Simulation summary

Compound, Space group, System, Theory, Result
In5AlP5Sb, Pmm2, uniaxial strain ε = -1% along [100], MACE-MPA-0 (machine-learned potential), strain energy E_s 0.621 meV atom⁻¹; uniaxial tensile stress (negative in compression) -0.742 GPa
Mo3ReSe4Te4, Pm, uniaxial strain ε = +0.5% along [010], rev-vdW-DF2, V/N 22.8 Å³ per atom
GeSe, Pmma, on the lattice of GeS, rev-vdW-DF2, "near-Fermi-level density of states (DOS, window half-width ≈ 0.2 eV) 0.132 states/eV per atom"
Co4Pt3Mn2, C2/m, -3.6% biaxial strain in the (001) plane, DFT (PBEsol), "near-Fermi-level density of states (DOS, window half-width ≈ 0.2 eV) 1.551 states/eV per atom; spin polarization near E_F 8.44 %; maximum atom-resolved spin moment 2.475 Bohr magnetons; strain energy E_s 25.56 meV atom⁻¹; ⟨σ_∥⟩ (tension positive) -9.423 GPa"